Task: estimate the r2SCAN meta-GGA result for In2AlGaP4 [Cm].
Answer: lattice constant a 13.30 Å, lattice constant b 4.010 Å, lattice constant c 6.975 Å, density 4.079 g/cm³, mean distance to the nearest neighbour 2.412 Å and β of the conventional cell 99.89 °